the gas-phase oxidative addition RhH(PF3)3 + SiH2Cl2 → RhH(SiH2Cl)Cl(PF3)3
functional: PBE0-D3(BJ)//ωB97X-D3(BJ)
remark: the same calculation in ωB97M-V missed its lab check on transition metals' reaction enthalpies; the path may end in a higher isomer of the product
enthalpy of reaction at 298 K: -23.0 kJ/mol

gas-phase addition RuO4 + SiCl(CH3)3 → RuO3(Si(CH3)3(O))Cl
functional: ωB97M-V//ωB97X-D3(BJ)
remark: not checked against measurements; a species has a lower, rearranged form; a ground state's spin is unsure
enthalpy of reaction at 298 K: 91.9 kJ/mol
free enthalpy of reaction ΔrG at 100 °C and 1 bar: 147.3 kJ/mol
free enthalpy of reaction ΔrG at 200 °C and 1 bar: 163.2 kJ/mol
free enthalpy of reaction ΔrG at 300 °C and 1 bar: 179.0 kJ/mol
free enthalpy of reaction ΔrG at 400 °C and 1 bar: 194.8 kJ/mol